DFT results

[rev-vdW-DF2] TaNbW2C3 (R3m): density of states within about 0.4 eV of the Fermi level = 0.446 states/eV per atom
[HSE12s] V3W5 (Im-3m): density of states within about 0.4 eV of the Fermi level = 0.536 states/eV per atom
[DFT (PBEsol)] MnFe4Co3 (R-3m): density of states within about 0.4 eV of the Fermi level = 0.740 states/eV per atom, spin polarisation near the Fermi level = 13.69 %, largest spin moment on one atom = 2.682 μB
[r2SCAN meta-GGA] Fr2AgF6 (Fm-3m), neutral Cu_i center, 36 atoms/cell (remark: doubtful: the average over energy may be far from the value at the Fermi level itself, and can even change the other way): density of states within about 0.4 eV of the Fermi level = 0.105 states/eV per atom
[HSE06 hybrid DFT] Sc3Co2Pd (P4/mmm), Ni_Co center, on 1 of 8 sublattice sites: density of states within about 0.4 eV of the Fermi level = 0.332 states/eV per atom, spin polarisation near the Fermi level = 42.24 %, net spin moment of the cell = 4.013 μB, largest spin moment on one atom = 1.614 μB
[DFT (PBEsol)] B20 PdAl, Ru_Pd center, on 1 of 16 sublattice sites: density of states within about 0.4 eV of the Fermi level = 0.346 states/eV per atom
[HISS] ScNi6P4 (P-6m2), neutral v_Ni center (11-fold site), 33 atoms/cell: density of states within about 0.4 eV of the Fermi level = 0.267 states/eV per atom
[HSE06 hybrid DFT] BaScP (P4/nmm), neutral Sc_Ba center, 24 atoms/cell: density of states within about 0.4 eV of the Fermi level = 0.609 states/eV per atom
[v2-sregTM] TiV2Sb (P42/mmc): density of states within about 0.4 eV of the Fermi level = 1.208 states/eV per atom
[DFT (PBEsol)] WPd12 (Im-3): density of states within about 0.4 eV of the Fermi level = 1.136 states/eV per atom
[HSE06 hybrid DFT] Pt3Ge2 (Cmcm), Sc_Ge center (7-fold site), on 1 of 12 sublattice sites: density of states within about 0.4 eV of the Fermi level = 0.292 states/eV per atom
[r²SCAN+rVV10] HfNbPtS6 (P3m1), neutral Pt_Nb center, 36 atoms/cell: density of states within about 0.4 eV of the Fermi level = 0.216 states/eV per atom